Q: What does PET-OMat-S (machine-learned potential) give for Ir2RhNi (I-4m2)?
A: The lowest Γ-point phonon frequency excluding acoustic modes (imaginary reported as negative) is 137.9 cm^-1.

Task: estimate the r²SCAN+rVV10 result for CoFe2Ge (P4/mmm, No. 123) (+0.5% biaxial strain in the (100) plane).
Answer: D(E) averaged from about 0.2 eV below to about 0.2 eV above E_F 0.657 states/eV per atom, avg. Fermi velocity v_F 4.162 10⁵ m/s, spin polarization P close to the Fermi level -46.79 %, largest atomic spin magnetic moment 2.887 μ_B, strain energy 0.311 meV/atom and mean in-plane normal stress in the tension-positive convention 0.829 GPa

Task: estimate the HSEsol result for CoFe2Pt5 (I4/mmm, No. 139).
Answer: volume 14.0 A^3/atom

Task: estimate the AM05 result for AlIn2Ti3 (P4/mmm, No. 123).
Answer: volume 17.5 A^3/atom

Q: What does DFT (r2SCAN) give for AlBaOSr2 (P4/mmm, No. 123)?
A: The D(E) averaged from about 0.2 eV below to about 0.2 eV above E_F is 0.822 states/eV per atom, the unscreened plasma energy averaged over polarisation directions is 2.776 eV, the in-plane Drude plasma frequency is 2.928 eV, the ω_p ∥ c is 2.447 eV, the ⟨ρλ⟩ (orientational average) is 22.62 10⁻¹⁶ Ω m² and the basal-plane resistivity scaling figure of merit (ρ_0λ) is 20.16 10⁻¹⁶ Ω m².

Q: What does DFT (r2SCAN) give for KMg2Cd2Bi3 (R-3m) (remark: without LO-TO splitting)?
A: The ω_max(Γ) is 265 cm^-1.

Task: estimate the r²SCAN+SOC result for NbMo2Se2Te4 (P3m1).
Answer: D(E) averaged from about 0.2 eV below to about 0.2 eV above E_F 0.466 states/eV per atom

Q: What does MACE-MPA-0 (machine-learned potential) give for Cd2Ti (P6/mmm, No. 191)?
A: The elastic stiffness coefficient c44 is 27.51 GPa, the Poisson's ratio (Hill) is 0.297, the polycrystalline P-wave velocity is 4.063 km s⁻¹, the S-wave velocity of the polycrystalline material is 2.184 km s⁻¹ and the Debye temperature (elastic) is 269.4 K.